Computed values

r²SCAN gives orthorhombic MgAlF5 (Immm) a bulk modulus of 110 GPa. r²SCAN+rVV10 gives rhombohedral Ba5La3S8 (R-3m) a bulk modulus of 60 GPa. r²SCAN predicts that hexagonal Ti6SiAs2 (P-62m) has a bulk modulus of 147 GPa. r²SCAN gives cubic Laves phase erbium dialuminide a bulk modulus of 89 GPa. r²SCAN predicts that trigonal CsRuInH6 (P312) has a bulk modulus of 40 GPa. r²SCAN+U gives triclinic Ca3Cr3(PO4)4 (P-1) a bulk modulus of 78 GPa. r²SCAN predicts that orthorhombic Ca5YAu6 (Immm) has a bulk modulus of 60 GPa. r²SCAN gives rhombohedral TiSn(BO3)2 (R-3) a bulk modulus of 121 GPa. r²SCAN gives monoclinic Ca2Ru2B2C (C2/m) a bulk modulus of 87 GPa. r²SCAN gives orthorhombic Ba2Nb2TeO10 (Pbca) a bulk modulus of 82 GPa. r²SCAN predicts that hexagonal ordered Zr0.5Ti0.5B2 (P6/mmm) has a bulk modulus of 250 GPa. r²SCAN predicts that La5Sn (Cmmm) has a bulk modulus of 33 GPa. r²SCAN gives tetragonal Ru4Ir5 (I4/mmm) a bulk modulus of 363 GPa. r²SCAN predicts that LaY2GaC (P4/mmm) has a bulk modulus of 71 GPa. r²SCAN gives trigonal CoPdSb2 (P-3m1) a bulk modulus of 117 GPa. r²SCAN gives monoclinic Y3GeOS (P2_1/m) a bulk modulus of 72 GPa. r²SCAN predicts that cubic BaAuGa (P2_13) has a bulk modulus of 52 GPa. r²SCAN gives rhombohedral CaGa2P2 (R-3m) a bulk modulus of 71 GPa. r²SCAN gives hexagonal YIrB (P-6m2) a bulk modulus of 155 GPa. r²SCAN gives FeRh4Ir4 (I4/mmm) a bulk modulus of 304 GPa. r²SCAN+rVV10 gives C20H20N6NiO10 (P-1) a bulk modulus of 21 GPa. r²SCAN predicts that orthorhombic BaCo2Ga2 (Fddd) has a bulk modulus of 57 GPa. r²SCAN gives orthorhombic Ca2NiPt2 (Immm) a bulk modulus of 98 GPa. r²SCAN gives monoclinic In2GeS4 (C2/m) a bulk modulus of 58 GPa.